Simulation summary

1. ZrNb3C4 in Pmmm, #47: HSEsol computed band-gap energy 0.00 eV
2. BaY2O2 in I4/mmm, #139: DFT (LDA) formation energy per atom -2.54 eV atom⁻¹
3. BaMgAg in P4/nmm, #129: DFT-PBEsol mean atomic volume 30.2 Å^3/atom
4. SnGe7Si4 in P1, #1, -0.8% biaxial strain parallel to (001): DFT-PBEsol mean atomic volume 22.3 Å^3/atom
5. In2Bi in P6_3/mmc, #194: DFT-HSE06 average DOS within approximately ±0.2 eV of the Fermi level 0.390 states/eV per atom
6. Ba2ZnO2Br2 in C2/m, #12: MACE-MPA-0 (machine-learned potential) lowest zone-center optical phonon frequency (negative if imaginary) 37.96 cm⁻¹
7. half-Heusler TiRhSb in F-43m: HLE17 hole effective mass (harmonic mean over directions) 0.804 m_0
8. Gd3RbK2S6 in C2/m, #12: SevenNet-l3i5 (machine-learned potential) (remark: without LO-TO splitting) highest Γ-point phonon frequency 257 cm⁻¹
9. CdSnPAs in Cc: DFT-PBEsol polycrystalline shear modulus in the Voigt-Reuss-Hill approximation 26.53 GPa, Young's modulus E in the Hill approximation 69.23 GPa, largest normal-mode wavenumber at the simulation cell's Brillouin-zone center 323.6 cm⁻¹, polycrystalline Poisson's ratio ν (Hill average) 0.305, longitudinal acoustic velocity (polycrystalline average) 4.226 km s⁻¹, S-wave velocity of the polycrystalline material 2.240 km s⁻¹
10. Ni3Sn in P63/mmc, +0.8% biaxial strain in the (10-10) plane: r2SCAN+rVV10 average DOS within approximately ±0.2 eV of the Fermi level 0.576 states/eV per atom, strain energy E_s 1.652 meV/atom, mean in-plane normal stress in the tension-positive convention 2.670 GPa
11. La2Y3Ta2O12 in C2/m, #12: DFT-r2SCAN largest normal-mode wavenumber at the simulation cell's Brillouin-zone center 751.7 cm⁻¹, mixing enthalpy with respect to C2/m La5Ta2O12 and C2/m Y5Ta2O12 25.34 meV/atom
12. ordered Ba0.25Sr0.5Ca0.25Te in P2/m, #10, +0.5% biaxial strain parallel to (100): rev-vdW-DF2 strain energy E_s 0.358 meV/atom, mean in-plane normal stress in the tension-positive convention 0.304 GPa
13. B2NP in I-42d: LMBJ computed band-gap energy 3.23 eV
14. vacancy-ordered double perovskite Rb2TiCl6 in Fm-3m, #225: DFT-PBEsol (remark: without LO-TO splitting) highest Γ-point phonon frequency 330 cm⁻¹
15. InAuCu2Sn8 in I4/mmm, #139: r2SCAN+rVV10 computed band-gap energy 0.00 eV
16. LaSF in P-6m2, #187: PBEsol+D3(BJ) E − E(P4/nmm) 82.05 meV/atom